First-principles data

We ran transition-state theory with Eckart tunneling on CCSD(T)//ωB97X-D3(BJ) on the reaction of Si(CH3)3(OH) with H2O to form Si(CH3)2(OH)2 and CH4 in the gas phase (remark: the same calculation in ωB97M-V missed its lab check on rates) and found that its log10(k_∞/cm³ molecule⁻¹ s⁻¹) at 100 °C is -40.3, its log10(k_∞/cm³ molecule⁻¹ s⁻¹) at 200 °C is -35.0, its log10(k_∞/cm³ molecule⁻¹ s⁻¹) at 300 °C is -31.4 and its log10(k_∞/cm³ molecule⁻¹ s⁻¹) at 400 °C is -28.9. We ran transition-state theory with Eckart tunneling on r2SCAN-D4//ωB97X-D3(BJ) on the abstraction reaction MoCl4 + SiCl3 → MoCl3 + SiCl4 in the gas phase (remark: not checked against measurements; overstated, as the saddle lies below the reactants) and found that its log10(k_∞/cm³ molecule⁻¹ s⁻¹) at 100 °C is -15.7, its log10(k_∞/cm³ molecule⁻¹ s⁻¹) at 200 °C is -15.7, its log10(k_∞/cm³ molecule⁻¹ s⁻¹) at 300 °C is -15.6 and its log10(k_∞/cm³ molecule⁻¹ s⁻¹) at 400 °C is -15.6. We ran transition-state theory with Eckart tunneling on r2SCAN-D4//ωB97X-D3(BJ) on the reaction of SiHF(CH3)2 with HF to form SiHF2CH3 and CH4 in the gas phase (remark: the same calculation in ωB97M-V missed its lab check on rates) and found that its log10(k_∞/cm³ molecule⁻¹ s⁻¹) at 100 °C is -28.2, its log10(k_∞/cm³ molecule⁻¹ s⁻¹) at 200 °C is -25.1, its log10(k_∞/cm³ molecule⁻¹ s⁻¹) at 300 °C is -23.0 and its log10(k_∞/cm³ molecule⁻¹ s⁻¹) at 400 °C is -21.6. When the reaction of Al(CH3)2(OH) with H2O to form Al(CH3)(OH)2 and CH4 in the gas phase is calculated with transition-state theory with Eckart tunneling on r2SCAN-D4//ωB97X-D3(BJ) (remark: the same calculation in ωB97M-V missed its lab check on rates; overstated, as the saddle lies below the reactants), the log10(k_∞/cm³ molecule⁻¹ s⁻¹) at 100 °C is -10.5, the log10(k_∞/cm³ molecule⁻¹ s⁻¹) at 200 °C is -11.1, the log10(k_∞/cm³ molecule⁻¹ s⁻¹) at 300 °C is -11.5 and the log10(k_∞/cm³ molecule⁻¹ s⁻¹) at 400 °C is -11.7. When the gas-phase ligand exchange GeH4 + Al(CH3)2Cl → GeH3Cl + AlH(CH3)2 is calculated with transition-state theory with Eckart tunneling on CCSD(T)//ωB97X-D3(BJ) (remark: not checked against measurements; its basis overbinds saddles with such heavy atoms, so the barrier is probably too low), the log10(k_∞/cm³ molecule⁻¹ s⁻¹) at 100 °C is -29.0, the log10(k_∞/cm³ molecule⁻¹ s⁻¹) at 200 °C is -25.6, the log10(k_∞/cm³ molecule⁻¹ s⁻¹) at 300 °C is -23.4 and the log10(k_∞/cm³ molecule⁻¹ s⁻¹) at 400 °C is -21.9. We ran transition-state theory with Eckart tunneling on ωB97M-V//ωB97X-D3(BJ) on the gas-phase silylation reaction HfF4 + SiHCl3 → Hf(SiCl3)F3 + HF (remark: not checked against measurements) and found that its log10(k_∞/cm³ molecule⁻¹ s⁻¹) at 100 °C is -41.9, its log10(k_∞/cm³ molecule⁻¹ s⁻¹) at 200 °C is -36.1, its log10(k_∞/cm³ molecule⁻¹ s⁻¹) at 300 °C is -32.2 and its log10(k_∞/cm³ molecule⁻¹ s⁻¹) at 400 °C is -29.5. When gas-phase ligand exchange between Ta(CH3O)5 and SiH2Cl2 to form Ta(CH3O)4Cl and SiH2ClOCH3 is calculated with transition-state theory with Eckart tunneling on ωB97M-V//ωB97X-D3(BJ) (remark: not checked against measurements; overstated, as the saddle lies below the reactants), the log10(k_∞/cm³ molecule⁻¹ s⁻¹) at 100 °C is -12.0, the log10(k_∞/cm³ molecule⁻¹ s⁻¹) at 200 °C is -13.0, the log10(k_∞/cm³ molecule⁻¹ s⁻¹) at 300 °C is -13.6 and the log10(k_∞/cm³ molecule⁻¹ s⁻¹) at 400 °C is -14.0. When the gas-phase abstraction Co(EtCp)2 + CH3 → Co(cyclo[C(CHCH3)CHCHCHCH])(EtCp) + CH4 is calculated with transition-state theory with Eckart tunneling on PBE0-D3(BJ)//ωB97X-D3(BJ) (remark: not checked against measurements), the log10(k_∞/cm³ molecule⁻¹ s⁻¹) at 100 °C is -14.6, the log10(k_∞/cm³ molecule⁻¹ s⁻¹) at 200 °C is -14.3, the log10(k_∞/cm³ molecule⁻¹ s⁻¹) at 300 °C is -14.0 and the log10(k_∞/cm³ molecule⁻¹ s⁻¹) at 400 °C is -13.8.